With B3LYP, we obtain for TlBa7W8O32 (I-4) (remark: the magnetic order is undecided) a highest magnetic moment on any atom of 0.30 Bohr magnetons and a magnetization of 0.01 T.
Calculations on lithium vanadyl arsenate (P2₁/m, monoclinic) with r2SCAN+U (remark: the magnetic order is undecided) yield a highest magnetic moment on any atom of 0.71 Bohr magnetons, a magnetization of 0.12 T and a ferromagnetic stabilization energy relative to the lowest competing magnetic order of 0.0 meV per magnetic atom.
With r2SCAN meta-GGA, we obtain for Sc₅Ga₂Sb₂ (Cmce, orthorhombic) (remark: the magnetic order is undecided) a highest magnetic moment on any atom of 0.17 Bohr magnetons, a magnetization of 0.05 T, a magnitude of the spin polarization at the Fermi level of 53 % and a ferromagnetic stabilization energy relative to the lowest competing magnetic order of 1 meV per magnetic atom.
With r2SCAN meta-GGA, we obtain for MnGa₇Ta₈F₄₈ (P1, triclinic) (remark: the magnetic order is undecided) a highest magnetic moment on any atom of 4.32 Bohr magnetons, a magnetization of 0.07 T and a ferromagnetic stabilization energy relative to the lowest competing magnetic order of 0.0 meV per magnetic atom.
Calculations on LuMg4Al3Cr4S16 (P2/m) with r2SCAN meta-GGA yield a highest magnetic moment on any atom of 2.78 Bohr magnetons, a magnetization of 0.00 T and a ferromagnetic stabilization energy relative to the lowest competing magnetic order of -7 meV per magnetic atom.
Calculations on Gd₃Bi₂O₈ (Cm, monoclinic) with r2SCAN+rVV10 (remark: the magnetic order is undecided) yield a highest magnetic moment on any atom of 6.87 Bohr magnetons, a magnetization of 0.00 T and a ferromagnetic stabilization energy relative to the lowest competing magnetic order of -4 meV per magnetic atom.
With r2SCAN meta-GGA, we obtain for ScCrC₂ (P6₃/mmc, hexagonal) a highest magnetic moment on any atom of 1.20 Bohr magnetons, a magnetization of 0.00 T, a magnitude of the spin polarization at the Fermi level of 0.00 % and a ferromagnetic stabilization energy relative to the lowest competing magnetic order of -71 meV per magnetic atom.
With r2SCAN+U+rVV10, we obtain for Ba₁₆PbMn₇I₄₈ (P1̄, triclinic) (remark: the magnetic order is undecided) a highest magnetic moment on any atom of 4.61 Bohr magnetons, a magnetization of 0.02 T and a ferromagnetic stabilization energy relative to the lowest competing magnetic order of -1 meV per magnetic atom.